Within r2SCAN, Na₃Ag(NO₃)₄ (R32, No. 155) is found to have a mean atomic volume of 12.7 Å³/atom.
Within r2SCAN, MoCr₂C (Cmcm, No. 63) is found to have a size of the Cr NMR quadrupolar coupling CQ of 5.93 MHz, a position of the highest-frequency peak in the chromium NQR spectrum of 3.06 MHz, a principal component of the electric field gradient at the carbon site of 0.71 ×10²¹ V/m² and an EFG asymmetry (C) of 0.86.
TlGeAsO₄ (P2₁/m, No. 11) was studied in HSE06, where its calculated electronic band gap equals 4.15 eV.
Within r2SCAN, HfPt₅P (P4/mmm, No. 123) is found to have an intraband plasma frequency of 3.31 eV, an rms band velocity at the Fermi level of 4.34 ×10⁵ m/s, a product of electrical resistivity ρ and carrier mean free path λ of 22.6 ×10⁻¹⁶ Ω m², a smallest principal plasma frequency of 2.99 eV, a max. plasma freq. of 3.46 eV and a best-axis ρλ of 19.8 ×10⁻¹⁶ Ω m².
Pt₃Ag (R-3m, No. 166) was studied in r2SCAN, where its imaginary dielectric function ε2 (interband only) at 0.5 eV equals 127, its imaginary dielectric function ε2 (interband only) at 0.75 eV equals 70, its imaginary dielectric function ε2 (interband only) at 1 eV equals 41, its imaginary dielectric function ε2 (interband only) at 1.25 eV equals 29, its imaginary dielectric function ε2 (interband only) at 1.5 eV equals 24 and its imaginary dielectric function ε2 (interband only) at 2 eV equals 18.
Sc₄As₃ (I-43d, No. 220) was studied in r2SCAN, where its B0 equals 91 GPa.
TaRhIrPt (Pmmm, No. 47) was studied in r2SCAN, where its stiffness matrix element C44 equals 193 GPa, its stiffness matrix element C55 equals 203 GPa and its stiffness matrix element C66 equals 199 GPa.
Within r2SCAN, Co₂TeO₆ (P4₂/mnm, No. 136) is found to have an electronic band gap at the r2SCAN level without SOC of 0.76 eV.
BiCl₂F (Immm, No. 71) was studied in r²SCAN+rVV10, where its size of the Cl NMR quadrupolar coupling CQ equals 18.5 MHz, its position of the highest-frequency peak in the chlorine NQR spectrum equals 9.55 MHz, its principal component of the electric field gradient at the fluorine site equals 10.7 ×10²¹ V/m² and its EFG asymmetry (F) equals 0.01.
Sc₄Rh₇Ge₆ (Im-3m, No. 229) was studied in r2SCAN, where its formation energy per atom equals -0.98 eV per atom.
Within r2SCAN, Pt3Cu2Zn4 (C2/m) is found to have an imaginary dielectric function ε2 (interband only) at 0.5 eV of 67, an imaginary dielectric function ε2 (interband only) at 0.75 eV of 41, an imaginary dielectric function ε2 (interband only) at 1 eV of 29, an imaginary dielectric function ε2 (interband only) at 1.25 eV of 28, an imaginary dielectric function ε2 (interband only) at 1.5 eV of 20 and an imaginary dielectric function ε2 (interband only) at 2 eV of 13.
Within r2SCAN, Sc3Ru2PdSn3 (P-62m) is found to have a G-modulus of 51.6 GPa, a Young's modulus of elasticity of 136 GPa, a lateral contraction ratio ν of 0.32, a ρ_calc of 7.84 g/cc, an incompressibility K of 124 GPa and an A^U of 0.28.